Calculations on the decomposition of an adsorbed C6 chain to adsorbed CCCC and adsorbed C2 on NiAl(110) with mixed Al/Ni termination (chain-C6: a chain of bare carbon atoms) with harmonic transition-state theory on rev-vdW-DF2 (remark: this method missed its lab check on barriers) yield a log10 of the rate constant of the forward reaction in s⁻¹ at 200 °C of -0.5, a log10 of the rate constant of the forward reaction in s⁻¹ at 300 °C of 1.5, a log10 of the rate constant of the forward reaction in s⁻¹ at 400 °C of 3.0 and a 300 °C reverse rate constant per site at unit coverages, log10(k/s⁻¹) of 4.3. Calculations on the reaction N2H4* → NH2NH* + H* on Mo(110) precovered with 2.3 (Cp) per nm² (1.75 nm² cell) with harmonic transition-state theory on optB88-vdW//rev-vdW-DF2 (remark: the same calculation in rev-vdW-DF2 missed its lab check on clean surfaces' barriers; the barrier may be too high, as the path starts above the reactants' lowest state) yield a log10 of the rate constant of the forward reaction in s⁻¹ at 200 °C of 7.6, a log10 of the rate constant of the forward reaction in s⁻¹ at 300 °C of 8.5, a log10 of the rate constant of the forward reaction in s⁻¹ at 400 °C of 9.2 and a 300 °C reverse rate constant per site at unit coverages, log10(k/s⁻¹) of -4.7. Calculations on the reaction Mo((CH3)3CN)* → Mo(CH3C(CH2)(CH3)N)* + H* on Si-terminated tetragonal MoSi2(112) with harmonic transition-state theory on optB88-vdW//rev-vdW-DF2 (remark: the same calculation in rev-vdW-DF2 missed its lab check on barriers; the barrier may be too low, as DFT didn't follow the whole path) yield a log10 of the rate constant of the forward reaction in s⁻¹ at 200 °C of 2.1, a log10 of the rate constant of the forward reaction in s⁻¹ at 300 °C of 3.9, a log10 of the rate constant of the forward reaction in s⁻¹ at 400 °C of 5.2 and a 300 °C reverse rate constant per site at unit coverages, log10(k/s⁻¹) of 2.8. With harmonic transition-state theory on RPBE//rev-vdW-DF2, we obtain for the reaction Ru(PhEt)(chd)* + O* → Ru(PhEt)* + cyclo[CH(O)CH2CH2CHCHCH]* on Ru(0001) (PhEt: ethylbenzene, chd: 1,3-cyclohexadiene) (remark: the path may rise further; only an estimate, as no saddle converged) a log10 of the forward rate constant in s⁻¹ at 200 °C, per site at unit coverages of -0.5, a log10 of the forward rate constant in s⁻¹ at 300 °C, per site at unit coverages of 1.8, a log10 of the forward rate constant in s⁻¹ at 400 °C, per site at unit coverages of 3.4 and a 300 °C reverse rate constant per site at unit coverages, log10(k/s⁻¹) of -7.9. Calculations on the dissociation of Mo(cyclo[CCHCHCHCH])* into Mo* and cyclo[CCHCHCHCH]* on the Si-terminated Mo₃Si(110) surface with harmonic transition-state theory on RPBE//rev-vdW-DF2 (remark: a much lower path may exist) yield a log10 of the rate constant of the forward reaction in s⁻¹ at 200 °C of -11.5, a log10 of the rate constant of the forward reaction in s⁻¹ at 300 °C of -7.1, a log10 of the rate constant of the forward reaction in s⁻¹ at 400 °C of -3.9 and a 300 °C reverse rate constant per site at unit coverages, log10(k/s⁻¹) of 6.6. With harmonic transition-state theory on optB88-vdW//rev-vdW-DF2, we obtain for the elementary step HBr* → Br* + H* on C49-TiSi₂(021) with Si termination (cell axes a < c < b) (remark: the same calculation in rev-vdW-DF2 missed its lab check on barriers) a log10 of the rate constant of the forward reaction in s⁻¹ at 200 °C of 12.1, a log10 of the rate constant of the forward reaction in s⁻¹ at 300 °C of 12.1, a log10 of the rate constant of the forward reaction in s⁻¹ at 400 °C of 12.1, a 300 °C reverse rate constant per site at unit coverages, log10(k/s⁻¹) of -1.7 and a log10 of the reactive uptake coefficient per gas-surface collision at T = 300 °C of -0.3. With harmonic transition-state theory on r2SCAN+rVV10//rev-vdW-DF2, we obtain for Al–F bond scission of AlF* to Al* + F* over Ir(111) (remark: the same calculation in rev-vdW-DF2 missed its lab check on barriers) a log10 of the rate constant of the forward reaction in s⁻¹ at 200 °C of -16.0, a log10 of the rate constant of the forward reaction in s⁻¹ at 300 °C of -11.0, a log10 of the rate constant of the forward reaction in s⁻¹ at 400 °C of -7.5, a 300 °C reverse rate constant per site at unit coverages, log10(k/s⁻¹) of 10.4 and a log10 of the reactive uptake coefficient per gas-surface collision at T = 300 °C of 0.0. With harmonic transition-state theory on RPBE//rev-vdW-DF2, we obtain for H₂O* → OH* + H* on Cu(111) a log10 of the rate constant of the forward reaction in s⁻¹ at 200 °C of -1.0, a log10 of the rate constant of the forward reaction in s⁻¹ at 300 °C of 1.3, a log10 of the rate constant of the forward reaction in s⁻¹ at 400 °C of 3.0, a 300 °C reverse rate constant per site at unit coverages, log10(k/s⁻¹) of 5.0 and a log10 of the reactive uptake coefficient per gas-surface collision at T = 300 °C of -13.8. Calculations on AlH₃Cl* → AlH₃* + Cl* on Al/Sc-terminated Al₃Sc(111) with harmonic transition-state theory on optB88-vdW//rev-vdW-DF2 (remark: the same calculation in rev-vdW-DF2 missed its lab check on barriers) yield a log10 of the rate constant of the forward reaction in s⁻¹ at 200 °C of 9.2, a log10 of the rate constant of the forward reaction in s⁻¹ at 300 °C of 9.7, a log10 of the rate constant of the forward reaction in s⁻¹ at 400 °C of 10.1 and a 300 °C reverse rate constant per site at unit coverages, log10(k/s⁻¹) of 6.7. With harmonic transition-state theory on r2SCAN+rVV10//rev-vdW-DF2, we obtain for the surface reaction Mo(NH₃)F₂(ads) → MoF₂(ads) + NH₃(ads) on Mo/N-terminated β-Mo₂N(001) (remark: the same calculation in rev-vdW-DF2 missed its lab check on barriers) a log10 of the rate constant of the forward reaction in s⁻¹ at 200 °C of 5.0, a log10 of the rate constant of the forward reaction in s⁻¹ at 300 °C of 6.3 and a log10 of the rate constant of the forward reaction in s⁻¹ at 400 °C of 7.3. With harmonic transition-state theory on rev-vdW-DF2, we obtain for SiH₂N(C(CH₃)(NCH₃))(CH₃)* → Me-amd* + SiH₂* on Si-terminated RhSi(011) (MnP-type, b < a < c) (Me-amd: N,N'-dimethylacetamidinate) (remark: this method missed its lab check on barriers) a log10 of the rate constant of the forward reaction in s⁻¹ at 200 °C of 6.9, a log10 of the rate constant of the forward reaction in s⁻¹ at 300 °C of 7.8, a log10 of the rate constant of the forward reaction in s⁻¹ at 400 °C of 8.5 and a 300 °C reverse rate constant per site at unit coverages, log10(k/s⁻¹) of 8.9. Calculations on the reaction CH3CH2CH* → CH3CH2C* + H* on Si-terminated TaSi2(10-12) with harmonic transition-state theory on RPBE//rev-vdW-DF2 yield a log10 of the rate constant of the forward reaction in s⁻¹ at 200 °C of 8.6, a log10 of the rate constant of the forward reaction in s⁻¹ at 300 °C of 9.4, a log10 of the rate constant of the forward reaction in s⁻¹ at 400 °C of 10.0 and a 300 °C reverse rate constant per site at unit coverages, log10(k/s⁻¹) of 7.2.